First-principles data

When KSrRhH6 (space group F-43m) (+3% biaxial strain in the (110) plane, other dimensions held) is calculated with PBEsol (remark: without LO-TO splitting), the highest optical phonon frequency at Γ is 1870 cm^-1. We ran PET-OMat-S (machine-learned potential) on TaTi3Sb2P2 (space group P3m1) (at the lattice parameters of ZrTi3Sb2P2) (remark: without LO-TO splitting) and found that its highest optical phonon frequency at Γ is 392 cm^-1. We ran r2SCAN on RuCuAl2 (space group Fm-3m) (remark: without LO-TO splitting) and found that its highest optical phonon frequency at Γ is 328 cm^-1. We ran PBEsol on Cs2Sn2Cl5I (space group Amm2) (remark: without LO-TO splitting) and found that its highest optical phonon frequency at Γ is 235 cm^-1. We ran PBEsol on HfSnO4 (space group C2/m) (remark: without LO-TO splitting) and found that its highest optical phonon frequency at Γ is 745 cm^-1. When PdPtNi2 (space group P4/mmm) (at the lattice parameters of FePtNi2) is calculated with PBEsol (remark: without LO-TO splitting), the highest optical phonon frequency at Γ is 289 cm^-1. When Na3CuCl4 (space group I-42m) is calculated with r2SCAN (remark: without LO-TO splitting), the highest optical phonon frequency at Γ is 221 cm^-1. We ran HSE06 on InAl2GaBAs5 (space group Cm) (+3% (001) biaxial strain, out-of-plane dimension fixed) (remark: without LO-TO splitting) and found that its highest optical phonon frequency at Γ is 575 cm^-1.